Calculated properties

compound	case	functional	remark	result
gaseous CuCl(NH2)	name: amidochlorocopper	ωB97M-V//ωB97X-D3(BJ)	spin-contaminated; lacks the spin-orbit correction	Cl 3p character of the orbital vacated on vertical ionization 63 %; Cu 3d character of the orbital vacated on vertical ionization 34 %; r$_{rms}$ of the orbital vacated on vertical ionisation 1.5 Å
gaseous CF2ClCF2Cl	name: 1,2-dichlorotetrafluoroethane	ωB97M-V//ωB97X-D3(BJ)	-	Cl 3p character of the orbital vacated on vertical ionization 86 %; F 2p character of the orbital vacated on vertical ionization 6 %; C 2p character of the orbital vacated on vertical ionization 5 %; r$_{rms}$ of the orbital vacated on vertical ionisation 2.3 Å
gaseous SnCl2(NCMe)	name: (acetonitrile)dichlorotin	ωB97M-V//ωB97X-D3(BJ)	-	Cl 3p character of the orbital vacated on vertical ionization 45 %; Sn 5s character of the orbital vacated on vertical ionization 31 %; Sn 5p character of the orbital vacated on vertical ionization 19 %; r$_{rms}$ of the orbital vacated on vertical ionisation 2.1 Å
gaseous NbFCl4	name: tetrachlorofluoroniobium	ωB97M-V//ωB97X-D3(BJ)	-	Cl 3p character of the orbital vacated on vertical ionization 99 %; r$_{rms}$ of the orbital vacated on vertical ionisation 2.0 Å
gaseous HfCl3(OSiH3)	name: trichloro(siloxo)hafnium	ωB97M-V//ωB97X-D3(BJ)	-	Cl 3p character of the orbital vacated on vertical ionization 34 %; O 2p character of the orbital vacated on vertical ionization 33 %; H 1s character of the orbital vacated on vertical ionization 24 %; Si 3p character of the orbital vacated on vertical ionization 7 %; r$_{rms}$ of the orbital vacated on vertical ionisation 2.6 Å
gaseous SiHMeCl2	name: dichloro(methyl)silane	ωB97M-V//ωB97X-D3(BJ)	-	Cl 3p character of the orbital vacated on vertical ionization 53 %; C 2p character of the orbital vacated on vertical ionization 22 %; H 1s character of the orbital vacated on vertical ionization 18 %; r$_{rms}$ of the orbital vacated on vertical ionisation 2.1 Å